Computed values

[r2SCAN] In6S2Se2Te5 in C2/m, on the lattice of Sb6S2Se2Te5: DOS within ~0.4 eV of EF = 0.223 states/eV per atom
[GFN1-xTB (tight binding)] ZrTiSe6 in Pm: DOS within ~0.4 eV of EF = 0.540 states/eV per atom, largest normal-mode wavenumber at the simulation cell's Brillouin-zone center = 273.1 cm^-1
[PBEsol] TaVIr6Al4 in I4/mmm, [001] axis strained uniaxially by -1.2%: DOS within ~0.4 eV of EF = 0.379 states/eV per atom, strain-induced change in total energy = 1.604 meV/atom, uniaxial normal stress (compression negative) = -3.097 GPa
[r2SCAN] Hf2TiMnAl3 in P6mm (remark: doubtful): DOS within ~0.4 eV of EF = 0.537 states/eV per atom, spin polarisation of the electronic states near the Fermi level = 31.38 %, maximum spin magnetic moment on a single atom = 3.416 μB
[LDA] SrPd2As2 in Fmmm: DOS within ~0.4 eV of EF = 0.410 states/eV per atom
[r2SCAN+SOC] Hf2TiZr6Ag3 in Cmmm: DOS within ~0.4 eV of EF = 0.829 states/eV per atom
[HSE06+D3(BJ)] Ta2WVS8 in Pmm2: DOS within ~0.4 eV of EF = 0.169 states/eV per atom, spin polarisation of the electronic states near the Fermi level = 0.94 %, maximum spin magnetic moment on a single atom = 1.419 μB
[TM] CaGeIn4Se8 in R3m, fixed CaGeIn4S8 cell (remark: doubtful: a control may not isolate what it is meant to, or may not be quite as described): DOS within ~0.4 eV of EF = 0.142 states/eV per atom
[PBEsol] CaMgRh2C2 in Fmmm, fixed CaMgRh2N2 cell: DOS within ~0.4 eV of EF = 0.420 states/eV per atom
[AM05] CrFePd8Au2 in Fmmm (remark: not the ground state): DOS within ~0.4 eV of EF = 1.098 states/eV per atom, spin polarisation of the electronic states near the Fermi level = 7.51 %, maximum spin magnetic moment on a single atom = 3.368 μB
[r2SCAN+D3(BJ)] Mo3SnS7Te in P3m1, +0.5% uniaxial strain along [1-100]: DOS within ~0.4 eV of EF = 0.084 states/eV per atom, strain-induced change in total energy = 0.273 meV/atom, uniaxial normal stress (compression negative) = 0.887 GPa
[r2SCAN] Ta2NbN3 in P-62c: DOS within ~0.4 eV of EF = 0.100 states/eV per atom
[r2SCAN] LaPd3Au2 in P6/mmm: DOS within ~0.4 eV of EF = 0.399 states/eV per atom, largest normal-mode wavenumber at the simulation cell's Brillouin-zone center = 234.2 cm^-1
[PBEsol] Ti8LiPtCu2 in C2/m (remark: doubtful: it relaxed to a cell whose proportions differ from the given one's by over 8%): DOS within ~0.4 eV of EF = 0.777 states/eV per atom, G_Hill = 49.74 GPa, Young's modulus E in the Hill approximation = 132.1 GPa, largest normal-mode wavenumber at the simulation cell's Brillouin-zone center = 472.0 cm^-1, alloy formation enthalpy from the Cmmm parent compounds Ti4LiCu and Ti4PtCu = 0.141 meV/atom, isotropic Poisson ratio (VRH) = 0.327
[HSE06] Pd2PtTe3Se3 in R3: DOS within ~0.4 eV of EF = 0.311 states/eV per atom, largest normal-mode wavenumber at the simulation cell's Brillouin-zone center = 212.0 cm^-1, alloy formation enthalpy from the P3m1 parent compounds PdTeSe and PtTeSe = 4.745 meV/atom
[MGGAC] cubic SiAs2: DOS within ~0.4 eV of EF = 0.095 states/eV per atom